Crystal	Symmetry	Case	Method	Remark	Surface energy σ [J m-2]
Sn2Si5C	Cm	(010) surface, 9.6 Å film	LDA	doubtful: it includes the strain energy of another functional's geometry	1.3
Ti2CoAl(11-20) slab	R3m	8.5 Å slab	MACE-MPA-0 (machine-learned potential)	-	1.5
ordered Hg0.4Zn0.6S0.4Te0.6(010) slab	Imm2	4.2 Å slab	PET-OMat-S+D3(BJ) (machine-learned potential)	-	0.3
Ba2NiCu(11-20) slab	R3m	8.6 Å slab	PBEsol	-	0.6
ZrNiGa(10-10) slab	P-62m	17.7 Å slab	r²SCAN	-	2.3
CoPt3	R-3m	(11-20) surface, 4.1 Å film	r²SCAN	-	2.1
Mo2CrRuN4(10-10) slab	P-3m1	9.7 Å slab	r²SCAN	doubtful: the reference from which the result counts may be unsound	1.3
YNi2CuGa4(10-10) slab	R-3m	3.5 Å slab	HSE06	doubtful: it includes the strain energy of another functional's geometry	1.5
Co2ZnAl3	P4/mmm	(101) surface, 10.9 Å film	optB86b-vdW	doubtful: it includes the strain energy of another functional's geometry	2.0
Pt3Te8	R-3	(0001) surface, 10.8 Å film	MACE-MPA-0 (machine-learned potential)	-	0.4
LaRu2GeP(100) slab	I4mm	6.2 Å slab	r²SCAN+SOC	-	1.9
RuPt2(001) slab	I4/mmm	17.5 Å slab	PBEsol	-	2.0
CoGa2Al6(001) slab	Immm	18.7 Å slab	TM	doubtful: it includes the strain energy of another functional's geometry	1.1
RhCoP(100) slab	P4/nmm	8.7 Å slab	HSE06	doubtful: it includes the strain energy of another functional's geometry	2.2
LaCo2Ga5(010) slab	Immm	6.8 Å slab	r²SCAN	-	1.3
PdAg4Sn	C2/m	(010) surface, 6.4 Å film	PBEsol	-	1.1
La2YSb2(100) slab	P4/mbm	12.5 Å slab	r²SCAN	doubtful: it includes the strain energy of another functional's geometry	1.2
Ca2AuGe2(010) slab	C2/m	8.9 Å slab	HSE06	doubtful: it includes the strain energy of another functional's geometry	1.0
Hf2TiNi	P4/mmm	(110) surface, 11.0 Å film	r²SCAN	-	1.8
Bi2AsS2	C2/m	(010) surface, 8.1 Å film	LDA	doubtful: it includes the strain energy of another functional's geometry	0.8
MnFe2Co2	Fmmm	(010) surface, 7.9 Å film	MACE-MPA-0 (machine-learned potential)	-	2.4
CuHgO2(010) slab	C2/m	9.0 Å slab	PBEsol	-	1.2
Pd5CuIn4	P4/mmm	(110) surface, 4.5 Å film	r²SCAN	-	1.0
ZrRhCuIn(110) slab	F-43m	9.1 Å slab	r²SCAN	-	1.5